Simulation summary

Formula	Case	Method	Remark	Result
CH₃CCH₃* decomposition to CH₃CCH₂* + H* on the Si termination of C49-TiSi₂(021) in the a < c < b cell setting	-	r2SCAN+rVV10//rev-vdW-DF2	not checked against measurements	reaction energy for separately adsorbed reactants and products -0.36 eV
formation of AlH₂* and N(CH₃)₃* from AlH₂(N(CH₃)₃)* on the (110)-oriented Mo surface	-	optB88-vdW//rev-vdW-DF2	this method puts whole depositions too far uphill	reaction energy for separately adsorbed reactants and products 0.42 eV
decomposition of surface-bound WF₄ to surface-bound WF₃ and fluorine adatom on W(110)	-	rev-vdW-DF2	this method puts whole depositions too far uphill	reaction energy for separately adsorbed reactants and products -0.26 eV
dehydrated amorphous SiO₂ with 1.4 free OH groups per nm² and strained, exposed Si atoms	reaction HfCp(NMe2)3 → Hf(C5H5)(NMe2)2* + NMe2* (opening one of the surface's Si-O bonds; HfCp(NMe2)3 = (cyclopentadienyl)tris(dimethylamido)hafnium), 1.45 nm² cell	HSE06-D3(BJ)//r2SCAN+rVV10	not checked against measurements; one patch of a glass that a learned potential made; the slab has a lower form	ΔE_rxn (separated reactants → adsorbed products) -4.06 eV
clean TiN(100) surface	reaction Si(nPr)(OMe)3 → C6H15O3Si* + H* (by C-H scission, with the H going to the surface's N; Si(nPr)(OMe)3 = trimethoxy(propyl)silane), 1.16 nm² cell	RPBE//r2SCAN+rVV10	not checked against measurements	ΔE_rxn (separated reactants → adsorbed products) 2.09 eV
the reaction SiCH3* → CH3* + Si* on Ni/Si-terminated NiSi(111)	-	rev-vdW-DF2	not checked against measurements	reaction energy for separately adsorbed reactants and products -0.27 eV
(100) surface of copper carrying 3.9 I per nm² on the terrace	etch step *CuI + *I → CuI2(g) (the Cu is an adatom, and takes I from the terrace), 1.01 nm² cell	RPBE//r2SCAN+rVV10	not checked against measurements	reaction energy with the products still adsorbed -0.04 eV; reaction energy with the product kept adsorbed in its lowest-energy geometry found -0.39 eV
the reaction (Cp)* → cyclo[CCHCHCHCH]* + H* on Ru(10-15)	-	r2SCAN+rVV10//rev-vdW-DF2	not checked against measurements	reaction energy for separately adsorbed reactants and products -0.48 eV
decomposition of adsorbed SiBrI₂ to adsorbed SiI₂ and adsorbed Br on the silicon-terminated (101̄1) face of hexagonal MoSi₂	-	optB88-vdW//rev-vdW-DF2	not checked against measurements; the surface itself rearranges	reaction energy for separately adsorbed reactants and products -0.79 eV
the reaction Al(N(CH3)2)2(EtCp)* → Al(N(CH3)2)2* + (EtCp)* on Al-terminated RuAl(100)	-	optB88-vdW//rev-vdW-DF2	this method puts whole depositions too far uphill	reaction energy for separately adsorbed reactants and products 0.24 eV
β-Si₃N₄(0001) with 6.0 OH/nm² and 6.0 NH/nm²	reaction O-H* + RuCpEt(CO)2 → O-RuEt(CO)2* + CpH (RuCpEt(CO)2 = dicarbonyl(cyclopentadienyl)(ethyl)ruthenium), 1.50 nm² cell	r2SCAN+rVV10	not checked against measurements; the slab has a lower form	ΔE_rxn (separated reactants → adsorbed products) 0.30 eV; reaction energy including product desorption, relative to the separated reactants 1.31 eV; gaseous product desorption energy 1.00 eV
reaction Rh(cod)* + O* → Rh(cyclo[CH2CH2CHCHCH2CHCHCH])* + OH* on Rh(211)	cod: 1,5-cyclooctadiene	RPBE//rev-vdW-DF2	this method puts whole depositions too far uphill	reaction energy for separately adsorbed reactants and products -0.15 eV
Si(100)-(2×1), with one NH2 and one H on each dimer, and every NH2 on the same side of the row	reaction aniline → NHPh* + H* (by N-H scission, opening one of the surface's Si-Si bonds), 1.18 nm² cell	HSE06-D3(BJ)//r2SCAN+rVV10	not checked against measurements	ΔE_rxn (separated reactants → adsorbed products) -0.69 eV
organosilicate glass (SiCOH) with two methyl groups to three Si (modelled as Si27C18O45H54)	reaction Si-CH3 + HF → Si-F + CH4 of one molecule with one Si-CH3 bond, mean over 3 typical bonds	r2SCAN on r2SCAN+rVV10 geometries	the same calculation in r2SCAN+rVV10 missed its lab check on reaction energies; the glass is a bond-switching model	overall reaction energy from the separated molecule and glass to the reacted glass and gaseous by-product (negative if exothermic) -1.67 eV
formation of Sc(CH₃CH(CH₂)CH₃)Cl₂* and Al(CH₃CH(CH₂)CH₃)2Cl* from ScCl₂* and Al(CH₃CH(CH₂)CH₃)3Cl* on the Al/Sc-terminated Al₃Sc(111) slab	-	rev-vdW-DF2	this method puts whole depositions too far uphill	reaction energy for separately adsorbed reactants and products -0.89 eV
decomposition of surface-bound AlF₃ to surface-bound AlF₂ and fluorine adatom on Ir(111)	-	RPBE//rev-vdW-DF2	this method puts whole depositions too far uphill	reaction energy for separately adsorbed reactants and products 0.96 eV
reaction Rh(Me-amd)(CO)2* → Rh(CO)2* + Me-amd* on Al/Rh-terminated RhAl(110)	Me-amd: N,N'-dimethylacetamidinate	optB88-vdW//rev-vdW-DF2	this method puts whole depositions too far uphill	reaction energy for separately adsorbed reactants and products -0.72 eV
dissociation of adsorbed Al(CH₃CH(CH₂)CH₃)(Me-amd) into Al(CH₃CH(CH₂)CH₃)* and Me-amd* on Al/Ir-terminated IrAl(110)	Me-amd: N,N'-dimethylacetamidinate	optB88-vdW//rev-vdW-DF2	this method puts whole depositions too far uphill	reaction energy for separately adsorbed reactants and products 0.30 eV
AlN with an amorphous structure	reaction Al-N + H2 → Al-H + H-N of one molecule with one Al-N bond, at one 2.04 Å bond picked for a low transition state, with the attacked Al bonded to 4 N, and the leaving N to 4 Al at angles of 87°, 114° and 116° to the bond	r2SCAN+rVV10	this method missed its lab check on reaction energies; a learned potential made the glass; the search is unsure in glasses with a metal	ΔE_rxn (vs. free molecule + empty glass, negative = favourable) 0.20 eV
decomposition of surface-bound CH₃N(CH)CHCN(CH₃)CH₃ to surface-bound CH₃N(CH)CHCN(CH₂)CH₃ and hydrogen adatom on Co(0001)	-	RPBE//rev-vdW-DF2	not checked against measurements	reaction energy for separately adsorbed reactants and products 0.15 eV
bare Si0.5Ge0.5(100), with buckled dimers (p(2×2))	reaction AsH3 → AsH2* + H*, 1.22 nm² cell	HSE06-D3(BJ)//r2SCAN+rVV10	not checked against measurements; one random arrangement of the alloy	ΔE_rxn (separated reactants → adsorbed products) -1.87 eV
Pt(111) (clean surface)	reaction Mo(MeCp)(CO)2(NO) → C8H6MoNO3* + H* (by C-H scission; Mo(MeCp)(CO)2(NO) = dicarbonyl(methylcyclopentadienyl)(nitrosyl)molybdenum), 1.07 nm² cell	RPBE//r2SCAN+rVV10	not checked against measurements; its electronic state is in doubt	ΔE_rxn (separated reactants → adsorbed products) 0.04 eV
SiN:H (amorphous, H content 20 at.%, model Si₄₄N₆₂H₂₆)	reaction Si-H + H2S → Si-SH + H2 of one molecule with one Si-H bond, at one 1.47 Å bond picked as typical, with the attacked Si bonded to 1 H and 3 N, and the leaving H to 1 Si	rev-vdW-DF2 on r2SCAN+rVV10 geometries	the same calculation in r2SCAN+rVV10 missed its lab check on reaction energies; the glass is a bond-switching model	overall reaction energy from the separated molecule and glass to the reacted glass and gaseous by-product (negative if exothermic) -0.06 eV
C₂H₅* → C₂H₄* + H* on Al/Ni-terminated NiAl(110) with 4.3 preadsorbed CN per nm²	0.94 nm² cell	RPBE//rev-vdW-DF2	not checked against measurements; the search may have missed a lower arrangement of the layer	reaction energy for separately adsorbed reactants and products 0.34 eV